Simulation summary

MS-B86bl run on cubic CaIn5O8 (F-43m) finished: calculated energy gap = 0.00 eV
DSH run on tetragonal MgB2SiN4 (I-42m) finished: calculated energy gap = 5.05 eV
HISS run on orthorhombic Li7Cu (Cmmm), +1.5% [010]/[100] shear strain finished: calculated energy gap = 0.00 eV
DFT-PBEsol run on La2NiAuGe4 (Amm2) finished: calculated energy gap = 0.00 eV
DFT-PBEsol run on D022 Pd3In, under uniaxial strain of +3% in the [100] direction finished: calculated energy gap = 0.00 eV
DSH run on monoclinic C18H8S4 (P21/c) finished: calculated energy gap = 3.54 eV
DFT (r2SCAN) run on hexagonal PbTe (P63/mmc), under uniaxial strain of -1% in the [0001] direction finished: calculated energy gap = 0.27 eV [expt.: unstrained PbTe (cubic): band gap 0.32 eV (300 K, direct)]
vdW-DF-cx run on SrPtGe3 (I4mm), -1.5% biaxial strain in the (001) plane finished: calculated energy gap = 0.00 eV [expt.: unstrained SrPtGe3 (BaNiSn3 type, I4mm): band gap 0 eV (a metal, no gap)]
rVV10 run on triclinic C6H3I2NSe3 (P-1), under uniaxial strain of +3% in the [010] direction finished: calculated energy gap = 0.28 eV
hybrid DFT (HSE06) run on Al7N2P2As3 (Cm), on the lattice of Ga7N2P2As3 finished: calculated energy gap = 1.62 eV
HLE16 run on orthorhombic BaSeCl (Immm) finished: calculated energy gap = 1.87 eV
DFT-PBEsol run on C40 MoSi2, (10-10) biaxial strain, ε_∥ = +1.6%, ε_⊥ = 0 (remark: doubtful: the gap is so narrow that the bands may be crossed or inverted) finished: calculated energy gap = 0.05 eV
DFT-PBEsol run on PbZn2SeTe2 (P3m1) finished: calculated energy gap = 0.46 eV
r2SCAN+D4 run on C11H7N (P21), +0.75% biaxial strain in the (001) plane finished: calculated energy gap = 2.78 eV
v2-sregTM run on orthorhombic VMnIrRh (Pmmm), (001) biaxial strain, ε_∥ = +4.5%, ε_⊥ = 0 (remark: doubtful) finished: calculated energy gap = 0.00 eV
HSE03 run on tetragonal SbOCl (P4/nmm), lattice parameters set to SbOBr values finished: calculated energy gap = 2.57 eV
DFT (r2SCAN) run on orthorhombic SrSnS2 (Amm2) finished: calculated energy gap = 0.50 eV
DFT-PBEsol run on B5N3As2 (Cm), +2% biaxial strain in the (001) plane finished: calculated energy gap = 0.00 eV
hybrid DFT (HSE06) run on cubic TaCoNiPt (F-43m) finished: calculated energy gap = 0.00 eV
TASK run on ilmenite-type ZnGeO3 (R-3) finished: calculated energy gap = 4.13 eV
DFT (r2SCAN) run on monoclinic CrWP8 (C2) finished: calculated energy gap = 0.00 eV
HSEsol run on rhombohedral Ba2BiBr (R-3m) finished: calculated energy gap = 1.26 eV
WC run on tetragonal CdAs2 (I4122), +2% (110) biaxial strain (remark: doubtful: the gap is so narrow that the bands may be crossed or inverted) finished: calculated energy gap = 0.12 eV [expt.: unstrained CdAs2 (I4122): band gap 1.0 eV (298 K)]
r2SCAN+D3(BJ) run on BiSb3As4S4 (Cm) finished: calculated energy gap = 0.00 eV